At the PW91 level, Li3Ga (Fm-3m) shows a cell volume per atom of 16.2 Å3/atom.
According to PET-OMat-S (machine-learned potential), Al4ZrC4 (P-3m1, #164) (+4.5% shear strain between [11-20] and [0001]) has an E_strain of 9.020 meV/atom and a shearing stress of 5.330 GPa.
At the SevenNet-l3i5 (machine-learned potential) level, ordered Ga0.75Al0.25Sb0.5As0.5 (P-4m2, #115) shows a single-crystal elastic constant C44 of 28.54 GPa.
According to HSE06@PBE, dolomite CaMgC2O6 (R-3, #148) (-3.6% biaxial strain in the (0001) plane) has a calculated energy band gap of 7.17 eV.